DFT results

When Mg<sub>2</sub>Al<sub>4</sub>Ti<sub>2</sub>SO<sub>11</sub> [No. 1] (far pair) is calculated with BEEF-vdW, the computed max. energy gap near E<sub>F</sub> is 2.397 eV and the computed energy of the lowest unoccupied state relative to the highest occupied state is 2.397 eV.
We ran DSH on Y<sub>3</sub>NO<sub>3</sub> [No. 166] and found that its computed max. energy gap near E<sub>F</sub> is 4.073 eV and its computed energy of the lowest unoccupied state relative to the highest occupied state is 4.073 eV.
We ran HSE on K substituting for Cs in Cs2CdPb [Cmcm] (12.5% K) and found that its computed max. energy gap near E<sub>F</sub> is 0.540 eV and its computed energy of the lowest unoccupied state relative to the highest occupied state is 0.540 eV.
When neutral V<sub>Te</sub> in MgTe [No. 136] (32-atom cell) is calculated with RS-DDH, the computed max. energy gap near E<sub>F</sub> is 2.682 eV and the computed energy of the lowest unoccupied state relative to the highest occupied state is 2.682 eV. Experiment gives undoped MgTe (phase not stated) a band gap of 3.49 eV.